DFT results

Within r²SCAN, TiVAs2 in P21/m (no spin) is found to have a V/N of 16.4 A^3/atom.

HfWN3 in #62 was studied in GGA-PBEsol, where its total magnetic moment per atom equals 0.00 μB/atom.

BeMn2F6 in #62 was studied in r2SCAN+U, where its E_form equals -3.12 eV per atom.

Within r²SCAN, Ag3CdFe3F14 in #166 is found to have a stabilization energy of the most stable spin configuration found, collinear or not, relative to the trial's own configuration of 10.7 meV per magnetic atom, a non-collinear energy gain ΔE at fixed cell and atomic positions of 11.1 meV per magnetic atom, an angle between the closest noncollinear magnetic moments of 120 degrees, an energy gain of noncollinear order over the lowest collinear state of 10.2 meV per magnetic atom, a stabilisation energy of non-coplanar magnetic order with respect to the lowest-energy planar or collinear order of 0.0 meV per magnetic atom and an energy of the FM state above the lowest magnetic order (collinear or noncollinear) of 86 meV per magnetic atom.

zinc germanium arsenide (ZnGeAs2) in #216 was studied in r2SCAN+rVV10, where its computed bandgap equals 0.00 eV. As measured, ZnGeAs2 (chalcopyrite, I-42d) has a band gap of 1.15 eV (at Γ).

MgMoF8 in #147 was studied in PET-MAD, harmonic, on a structure that the potential relaxed and DFT didn't, where its lowest Γ-point optical phonon frequency from a machine-learned potential (negative if imaginary) equals 7 1/cm, its ω_max(Γ) (MLIP, no LO-TO splitting) equals 756 1/cm, its lowest phonon frequency at cell-doubling wavevectors from a machine-learning potential (negative if imaginary) equals 5 1/cm and its highest phonon wavenumber calculated with a machine-learning force field equals 756 1/cm.

Na3CoO(CO3)2 in #1 was studied in r2SCAN+U, where its computed minimum vertical gap between the valence and conduction bands equals 1.10 eV.

Within r²SCAN, TiCrMnC in #129 is found to have an E_form of -0.45 eV per atom.

Within rev-vdW-DF2, molybdenum(IV) sulfide (MoS2) in #137 is found to have a calculated density of 3.80 g/cm3, an E_hull (compound itself excluded from the hull) of 684 meV per atom and a Fermi-level density of states of 0.83 per eV per atom. When MoS2 (molybdenite, P63/mmc) is measured, the density is 4.9982 g/cm³ (299 K, X-ray diffraction).

Within r²SCAN, Ta10Ir4Cu in #136 is found to have a calculated density of 17.80 g/cm3, a crystal binding energy relative to isolated atoms of 7.96 eV per atom and a Fermi-level density of states of 0.562 per eV per atom.

Within r2SCAN+U, MgCrW2O8 in Cmmm is found to have an E_form of -2.37 eV per atom.

Within r2SCAN+rVV10, CoSi2Bi in #11 is found to have a total magnetic moment per atom of 0.00 μB/atom.

Within r²SCAN, delafossite CuGaO2 in R-3m is found to have a shear modulus of elasticity of 66 GPa and a Young's modulus of 177 GPa.

Zn4HfN4 in #63 was studied in r²SCAN, where its E_form equals -0.47 eV per atom.

Within the learned potential PET-MAD, at its own relaxed structure and not DFT's, Pt2P in #225 is found to have a mean atomic volume of the MLFF-optimized structure of 15.59 A^3/atom, a formation energy ΔEf with structures relaxed and evaluated by a machine-learned interatomic potential of -0.254 eV per atom and a MLIP energy above competing phases (MLIP-relaxed structures) of 224 meV per atom.

barium monoferrite (BaFe2O4) in #173 was studied in r2SCAN, an upper bound, where its potential well depth ΔE of the polar state equals 2.7 meV per atom and its ferroelectric switching barrier equals 2.7 meV per atom.

SrMo2O6 in #83 was studied in r²SCAN, where its total magnetic moment per atom equals 0.00 μB/atom.

Within r²SCAN, dhcp iron monohydride(10-12) surface is found to have a surface energy σ of 1.01 J/m2.

PtGeO4 in #65 (without spin polarization) was studied in r²SCAN, where its V/N equals 10.1 A^3/atom.

Within r2SCAN+rVV10, Zn2O(CN2) in C2/c is found to have an E_form of -0.63 eV per atom.

Within r²SCAN, ZrTiMnFe3 in #160 is found to have a V/N of 14.3 A^3/atom.

LiMn2FeO4 in #40 was studied in r2SCAN+U, where its calculated density equals 4.07 g/cm3.

Within r²SCAN, Sr2Mg2SiN4 in P-1 is found to have a calculated density of 3.89 g/cm3 and a crystal binding energy relative to isolated atoms of 4.42 eV per atom.

SbSiSe4 in #15 was studied in r2SCAN+rVV10, where its calculated density equals 4.36 g/cm3, its E_hull (compound itself excluded from the hull) equals 11 meV per atom and its crystal binding energy relative to isolated atoms equals 3.43 eV per atom.